Simulation summary

In2Ga3P4Sb (space group Cm), +2.4% uniaxial strain along [010] | DFT (LDA) | computed VBM–CBM gap: 0.5 eV
hexagonal WTa$_{3}$Se$_{8}$ (space group P-6m2, No. 187) | HSE06+D3(BJ) | electronic DOS in a window of about ±0.4 eV centered on the Fermi energy: 0.389 states/eV per atom
tetragonal MoCo$_{3}$ (space group I4/mmm, No. 139) | DFT (r2SCAN) | magnetic moment: 0.6 Bohr magnetons per atom
rhombohedral MoSbF$_{6}$ (space group R-3, No. 148) | mBJ | CBM effective mass: 0.92 mₑ
CdHf2Mo (space group P4/mmm) | DFT (LDA) | V/N: 19 Å³ per atom
Bi2Sn3P6 (space group R3m) | MACE-MPA-0 (machine-learned potential) | formation energy per atom: 0.1 eV per atom
AgAlSiO4 (space group I-4) | DFT (LDA) | harmonic mean of the directional hole effective masses: 3.723 mₑ | G$_{Hill}$: 28.41 GPa | Young's modulus E in the Hill approximation: 77.38 GPa | elastic modulus C$_{11}$: 130.4 GPa | elastic modulus C$_{12}$: 63.67 GPa
InAl11O17 (space group P63/mmc), +1% biaxial strain in the (10-10) plane | DFT-PBEsol | strain energy: 2.053 meV per atom | mean in-plane stress (negative in compression): 3.016 GPa